First-principles data

the gas-phase ion-pair formation e⁻ + MoO2Cl → MoO2⁺ + Cl⁻ + e⁻ was studied in B2GP-PLYP-D3(BJ)//ωB97X-D3(BJ) (remark: not checked against measurements; spin-contaminated), where its thermochemical onset at 0 K equals 9.72 eV.
the gas-phase ion-pair formation e⁻ + ZrCp2Me → ZrCpMe⁺ + Cp⁻ + e⁻ was studied in r2SCAN-D4//ωB97X-D3(BJ) (remark: not checked against measurements), where its thermochemical onset at 0 K equals 8.55 eV.
the gas-phase dissociative ionization e⁻ + ZrCpMe2 → ZrCpMe + CH3⁺ + 2 e⁻ was studied in r2SCAN-D4//ωB97X-D3(BJ) (remark: not checked against measurements), where its thermochemical onset at 0 K equals 12.92 eV.
the appearance of F⁺ from gaseous ZrH$_{2}$F$_{2}$ under electron impact (co-products: ZrH$_{2}$F + 2 e⁻) was studied in ωB97M-V//ωB97X-D3(BJ) (remark: not checked against measurements), where its thermochemical onset at 0 K equals 24.33 eV.
Within r2SCAN-D4//ωB97X-D3(BJ), the gas-phase dissociative electron attachment e⁻ + ZnEtBr → ZnBr⁻ + C2H5 (remark: not checked against measurements) is found to have a thermochemical onset at 0 K of 0.55 eV.
the gas-phase dissociative electron attachment e⁻ + Mo(iPr)Cl5 → MoCl5 + iPr⁻ was studied in B2GP-PLYP-D3(BJ)//ωB97X-D3(BJ) (remark: not checked against measurements), where its thermochemical onset at 0 K equals 1.04 eV.
the reaction Si(CF$_{3}$)F(g) + e⁻ → SiF(g) + CF$_{3}$⁻(g) was studied in B2GP-PLYP-D3(BJ)//ωB97X-D3(BJ) (remark: not checked against measurements), where its thermochemical onset at 0 K equals 1.26 eV.
Within r2SCAN-D4//ωB97X-D3(BJ), the gas-phase ion-pair formation e⁻ + HfCl3(NEtMe) → HfCl2(NEtMe)⁺ (rearranged) + Cl⁻ + e⁻ (remark: not checked against measurements) is found to have a thermochemical onset at 0 K of 8.17 eV.
the gas-phase dissociative ionization e⁻ + MnI2 → MnI + I⁺ + 2 e⁻ was studied in CCSD(T)//ωB97X-D3(BJ) (remark: not checked against measurements; includes a large, rough spin-orbit shift), where its thermochemical onset at 0 K equals 13.45 eV.
Within B2GP-PLYP-D3(BJ)//ωB97X-D3(BJ), the gas-phase dissociative ionization e⁻ + MoCp → Mo + Cp⁺ + 2 e⁻ (remark: not checked against measurements) is found to have a thermochemical onset at 0 K of 10.67 eV.
e + SiF$_{2}$ClBr → F + SiFClBr+ + 2e (dissociative ionization, gas phase) was studied in r2SCAN-D4//ωB97X-D3(BJ) (remark: not checked against measurements), where its thermochemical onset at 0 K equals 14.67 eV.
Within B2GP-PLYP-D3(BJ)//ωB97X-D3(BJ), the gas-phase dissociative ionization e⁻ + SiMe2(CF3) → SiMe(CF3) + CH3⁺ + 2 e⁻ (remark: not checked against measurements) is found to have a thermochemical onset at 0 K of 12.49 eV.
Within r2SCAN-D4//ωB97X-D3(BJ), the gas-phase dissociative electron attachment e⁻ + MoEtCl3 → MoEtCl2 + Cl⁻ (remark: not checked against measurements) is found to have a thermochemical onset at 0 K of 0.39 eV.
the gas-phase dissociative ionization e⁻ + guan → (CH3)2CHNCNCH(CH3)2⁺ + NMe2 + 2 e⁻ (parent molecule: the neutral radical of the N,N'-diisopropyl-2-dimethylamidoguanidinato ligand) was studied in PBE0-D3(BJ)//ωB97X-D3(BJ) (remark: not checked against measurements), where its thermochemical onset at 0 K equals 8.95 eV.
ion-pair production in the gas phase (e + ZrCl$_{4}$(AsH$_{3}$) → ZrCl$_{3}$(AsH$_{3}$)⁺ + Cl⁻ + e) was studied in PBE0-D3(BJ)//ωB97X-D3(BJ) (remark: not checked against measurements), where its thermochemical onset at 0 K equals 7.61 eV.
the gas-phase dissociative electron attachment e⁻ + SnH2(OMe) → SnH2 + OCH3⁻ was studied in PBE0-D3(BJ)//ωB97X-D3(BJ) (remark: not checked against measurements), where its thermochemical onset at 0 K equals 0.72 eV.
Within PBE0-D3(BJ)//ωB97X-D3(BJ), formation of C3H5⁻ (allyl anion) and neutral Li by DEA to gaseous Li(allyl) (remark: not checked against measurements) is found to have a thermochemical onset at 0 K of 1.61 eV.
Within CCSD(T)//ωB97X-D3(BJ), the gas-phase dissociative ionization e⁻ + GaMe2(NMe2) → GaMe(NMe2)⁺ + CH3 + 2 e⁻ (remark: not checked against measurements) is found to have a thermochemical onset at 0 K of 9.44 eV.
Within PBE0-D3(BJ)//ωB97X-D3(BJ), the gas-phase ion-pair process e⁻ + Nb(OH)$_{2}$ → Nb(OH)⁺ + OH⁻ + e⁻ (remark: not checked against measurements) is found to have a thermochemical onset at 0 K of 10.39 eV.
Within PBE0-D3(BJ)//ωB97X-D3(BJ), the gas-phase dissociative electron attachment e⁻ + Ge(OMe)2 → Ge(OMe) + OCH3⁻ (remark: not checked against measurements) is found to have a thermochemical onset at 0 K of 2.39 eV.
the gas-phase dissociative electron attachment e⁻ + GaCl(NH2)2 → Ga(NH2)2⁻ + Cl was studied in CCSD(T)//ωB97X-D3(BJ) (remark: not checked against measurements), where its thermochemical onset at 0 K equals 3.10 eV.
Within r2SCAN-D4//ωB97X-D3(BJ), ion-pair production in the gas phase (e + SnF(NH$_{2}$) → Sn(NH$_{2}$)⁺ + F⁻ + e) (remark: not checked against measurements) is found to have a thermochemical onset at 0 K of 8.67 eV.
H atom elimination from PH$_{2}$(OH) upon gas-phase electron capture to leave the PH(OH)⁻ anion was studied in PBE0-D3(BJ)//ωB97X-D3(BJ) (remark: not checked against measurements), where its thermochemical onset at 0 K equals 2.48 eV.
Within ωB97M-V//ωB97X-D3(BJ), the gas-phase ion-pair process e⁻ + SiH$_{3}$(SH) → SiH$_{3}$⁺ + SH⁻ + e⁻ (remark: not checked against measurements) is found to have a thermochemical onset at 0 K of 9.48 eV.
Within ωB97M-V//ωB97X-D3(BJ), dissociative electron ionisation of an isolated GeO molecule (products: Ge, O⁺, 2 e⁻) (remark: not checked against measurements; an atom's spin-orbit lowering may be too small) is found to have a thermochemical onset at 0 K of 20.41 eV.
the gas-phase dissociative ionization e⁻ + SiMe3(NiPr2) → SiMe3 + NiPr2⁺ (rearranged) + 2 e⁻ was studied in ωB97M-V//ωB97X-D3(BJ) (remark: not checked against measurements), where its thermochemical onset at 0 K equals 9.13 eV.
Within PBE0-D3(BJ)//ωB97X-D3(BJ), the gas-phase dissociative ionization e⁻ + WOCl3 → WOCl2⁺ + Cl + 2 e⁻ (remark: not checked against measurements) is found to have a thermochemical onset at 0 K of 12.49 eV.
the gas-phase dissociative ionization e⁻ + Ru(allyl)Br(CO) → RuBr(CO) + allyl⁺ + 2 e⁻ was studied in r2SCAN-D4//ωB97X-D3(BJ) (remark: not checked against measurements; a ground state's spin is unsure), where its thermochemical onset at 0 K equals 11.65 eV.
the gas-phase dissociative electron attachment e⁻ + PhNHMe → Ph + NHMe⁻ (parent molecule: N-methylaniline) was studied in B2GP-PLYP-D3(BJ)//ωB97X-D3(BJ) (remark: not checked against measurements), where its thermochemical onset at 0 K equals 3.91 eV.
Within r2SCAN-D4//ωB97X-D3(BJ), e + RuCl$_{2}$ → Cl + RuCl+ + 2e (dissociative ionization, gas phase) (remark: not checked against measurements) is found to have a thermochemical onset at 0 K of 12.27 eV.
the gas-phase dissociative electron attachment e⁻ + ZrCl3(NHtBu) → ZrCl3⁻ + NHtBu was studied in ωB97M-V//ωB97X-D3(BJ) (remark: not checked against measurements; a ground state's spin is unsure), where its thermochemical onset at 0 K equals 2.73 eV.
the gas-phase ion-pair formation e⁻ + BH(NMe3) → BH⁻ + NMe3⁺ + e⁻ was studied in ωB97M-V//ωB97X-D3(BJ) (remark: not checked against measurements; a ground state's spin is unsure), where its thermochemical onset at 0 K equals 8.64 eV.